Within r²SCAN, an O atom (bonded to 2 Ga and 2 Zn; 3.37 Å from the defect) at interstitial H (charge +1; as a hydroxyl; nearest metals Ga at 2.4 Å, Ga at 2.4 Å, Ga at 2.7 Å, In at 3.1 Å and Ga at 3.1 Å) in amorphous mixed oxide of indium, gallium and zinc in the atomic proportions 1:4:1 (remark: such values missed their lab check; a learned potential made the glass) is found to have a quadrupole coupling C_Q of ¹⁷O of 4.94 MHz and a field-gradient asymmetry η of 0.07.

An O atom (bonded to 2 Ga and 1 Zn; to 2 Ga and 2 Zn without the defect; 2.50 Å from the defect) at an O vacancy (charge +2; the missing O was bonded to 2 Ga and 1 Zn; nearest metals Ga at 2.0 Å, Ga at 2.3 Å, Zn at 2.5 Å, Ga at 3.1 Å and Ga at 3.4 Å) in amorphous gallium-zinc oxide (2:1 Ga:Zn) was studied in HSE06 on r²SCAN geometries (remark: such values missed their lab check; a learned potential made the glass; includes a lasting rearrangement of the glass; the sign means little, as η is near 1), where its quadrupole coupling C_Q of ¹⁷O equals 4.47 MHz.

Within LAK on r²SCAN geometries, an O atom (bonded to 3 In and 1 Ga; 2.60 Å from the defect) at an O vacancy holding one H (charge -1; as H on metal; the missing O was bonded to 3 In; nearest metals In at 2.1 Å, In at 2.6 Å, In at 2.6 Å, Ga at 2.6 Å and Ga at 3.1 Å) in amorphous In-Ga-Zn oxide (In:Ga:Zn = 2:1:3) (remark: such values missed their lab check; a learned potential made the glass; the structure isn't a minimum in HSE06; it may ionize in a larger cell; metals trap two of the electrons, and in HSE06 such forms are almost never as stable as charge +1) is found to have a quadrupole coupling C_Q of ¹⁷O of 2.56 MHz.

An O atom (bonded to 1 In and 3 Zn; to 1 In and 2 Zn without the defect; 2.71 Å from the defect) at interstitial H (charge -1; as a hydroxyl; nearest metals Zn at 2.3 Å, Zn at 2.4 Å, Zn at 2.5 Å, In at 2.5 Å and Zn at 2.8 Å) in amorphous In-Ga-Zn oxide (In:Ga:Zn = 5:1:6) was studied in r²SCAN (remark: such values missed their lab check; a learned potential made the glass; it may ionize in a larger cell; metals trap two of the electrons, and in HSE06 such forms are almost never as stable as charge +1), where its quadrupole coupling C_Q of ¹⁷O equals -2.47 MHz and its field-gradient asymmetry η equals 0.38.

Within r²SCAN, an O atom (bonded to 2 In, 1 Ga and 1 Zn; 3.12 Å from the defect) at interstitial H (charge -1; as a hydroxyl; nearest metals Zn at 2.4 Å, Zn at 2.6 Å, Ga at 2.7 Å, In at 2.7 Å and In at 3.0 Å) in amorphous mixed oxide of indium, gallium and zinc in the atomic proportions 3:2:1 (remark: such values missed their lab check; a learned potential made the glass; metals trap two of the electrons, and in HSE06 such forms are almost never as stable as charge +1; includes a lasting rearrangement of the glass) is found to have a quadrupole coupling C_Q of ¹⁷O of 2.86 MHz and a field-gradient asymmetry η of 0.57.

Within LAK on r²SCAN geometries, an O atom (bonded to 2 Ga and 1 Zn; 2.73 Å from the defect) at an O vacancy holding one H (charge -1; as H on metal; the missing O was bonded to 2 Ga and 1 Zn; nearest metals Ga at 1.8 Å, Ga at 1.8 Å, Zn at 2.4 Å, Zn at 3.0 Å and Zn at 3.3 Å) in amorphous gallium-zinc oxide (1:1 Ga:Zn) (remark: such values missed their lab check; a learned potential made the glass; metals trap two of the electrons) is found to have a quadrupole coupling C_Q of ¹⁷O of 4.30 MHz.

Within HSE06 on r²SCAN geometries, an O atom (bonded to 2 Ga and 1 Zn; 2.80 Å from the defect) at an O vacancy holding one H (charge +1; as H on metal; the missing O was bonded to 2 Ga and 2 Zn; nearest metals Ga at 1.8 Å, Ga at 1.9 Å, Zn at 2.5 Å, Zn at 2.7 Å and Zn at 3.3 Å) in amorphous In-Ga-Zn oxide (In:Ga:Zn = 1:1:4) (remark: such values missed their lab check; a learned potential made the glass; includes a lasting rearrangement of the glass) is found to have a quadrupole coupling C_Q of ¹⁷O of 6.03 MHz.

Within r²SCAN, an O atom (bonded to 1 In and 3 Zn; 3.96 Å from the defect) at an O vacancy with two H 4.3 Å away (charge 0; as two H on metals; the missing O was bonded to 4 In; the metals nearest to the vacant site are In at 2.2 Å, In at 2.7 Å, In at 2.7 Å, In at 2.9 Å and Zn at 3.0 Å) in amorphous indium-zinc oxide (1:2 In:Zn) (remark: such values missed their lab check; a learned potential made the glass; includes a lasting rearrangement of the glass) is found to have a quadrupole coupling C_Q of ¹⁷O of 2.01 MHz and a field-gradient asymmetry η of 0.87.